Computed values

MgZn7O8 (C2), neutral vacancy on the Zn sublattice (site 2 of 4), supercell of 32 atoms by HSE06 => computed largest Eg near the Fermi energy 1.876 eV, computed E_gap (HOMO-LUMO) 0.256 eV, net spin magnetisation per cell 2 μB, maximum site-projected spin moment 0.602 μB
La2Pd4ZnAl3 (C222), neutral Zn antisite on the Al site (4-fold site), supercell of 30 atoms by r²SCAN+SOC => N(E) within ~0.4 eV of EF 0.652 states/eV per atom
YPd3Se4 (Pm-3n) by r²SCAN-L => computed E_gap (HOMO-LUMO) 0.000 eV
(0 0 1)-oriented Tl3ClBr2 surface (Immm), 13.7 Å thick by HSE06 => computed smallest direct gap 3.506 eV